Computed values

formula & space group & theory & remark & result \\
\hline
LiGdPdSn & F-43m & r²SCAN & - & Neel temperature 19 K; magnetic transition temperature (MFA) 32 K; Curie–Weiss temperature -104 K; bandwidth of the spin-wave dispersion 5.0 meV; maximum spin-wave velocity 3.0 km s⁻¹; spin-wave velocity along the slowest direction 1.4 km s⁻¹ \\
C20H17N3 & P21 & r2SCAN+rVV10 & - & number of electrons in occupied 2p states per C atom 2.8; normalized first moment of the occupied C 2p projected density of states about the VBM -5.31 eV; number of electrons in occupied 1s states per H atom 0.7; normalized first moment of the occupied H 1s projected density of states about the VBM -5.68 eV; number of electrons in occupied 2p states per N atom 3.4; normalized first moment of the occupied N 2p projected density of states about the VBM -4.36 eV \\
RuBrCl3 & C2/m & r2SCAN+rVV10 & - & electron density-of-states effective mass 4.5 m_0; N_C (300 K) 2.4e+20 cm^-3; energy offset of the next same-spin conduction band 0.01 eV; effective hole mass 2.0 m_0; m_dh* 5.1 m_0; effective density of states in the valence band at 300 K 2.9e+20 cm^-3 \\
Mg14GaBi & Amm2 & r²SCAN & - & N_4s(E_F) of Ga in states/(eV·Ga atom) 0.066; N_4p(E_F) of Ga in states/(eV·Ga atom) 0.43; N_6s(E_F) of Bi in states/(eV·Bi atom) 0.036; N_6p(E_F) of Bi in states/(eV·Bi atom) 0.25 \\
ScNb2Al & P4/mmm & r²SCAN & - & interband imaginary permittivity ε″ at 0.5 eV 101; interband imaginary permittivity ε″ at 0.75 eV 73; interband imaginary permittivity ε″ at 1 eV 46; interband imaginary permittivity ε″ at 1.25 eV 38; interband imaginary permittivity ε″ at 1.5 eV 29; interband imaginary permittivity ε″ at 2 eV 23 \\
Ag3UI2F6 & C2/m & r2SCAN+U & - & convex hull distance ΔE_hull 16 meV per atom; crystal density 5.77 g/cm3 \\
RbZnAuS2 & Cmme & r2SCAN+rVV10 & - & E_form -0.89 eV per atom \\
CaTiMo(PO4)3 & R3c & r2SCAN+U shifted to the HSE06 gap & - & calculated absorption edge offset above E_g 0.02 eV; direct-transition absorption onset at α = 10 × 10⁴ cm⁻¹ 1.56 eV; absorption coefficient at 589 nm from direct transitions 2.3 per μm; ideal solar cell efficiency η (thickness L = 0.5 μm, direct absorption) 16.8 % \\
Sr2Pt4Ge3P & P-4m2 & r²SCAN & - & interband imaginary permittivity ε″ at 3 eV 6.8; interband imaginary permittivity ε″ at 5 eV 6.3 \\
TaVW & Imma & r²SCAN & - & zz component of the Ta electric-field-gradient tensor in its principal axis system -2.55 ×10²¹ V/m²; asymmetry parameter of the electric field gradient at Ta 0.95; magnitude of C_Q(Ta) 195 MHz; highest-frequency Ta NQR line 37.7 MHz; zz component of the V electric-field-gradient tensor in its principal axis system -2.37 ×10²¹ V/m²; asymmetry parameter of the electric field gradient at V 0.32 \\
Cu2Ge2AsP3 & C2 & r²SCAN & metallic, and in good metals electrons carry most of the heat & bulk/shear modulus ratio 3.42; speed of longitudinal sound waves 5.06 km s⁻¹; transverse wave speed c_T 2.32 km s⁻¹; average sound speed v_avg 2.61 km s⁻¹; Θ_D 291 K; κ_min 0.75 W/(m·K) \\
CaAcAlS4 & P21/m & HSE06 & - & calculated band gap 2.77 eV \\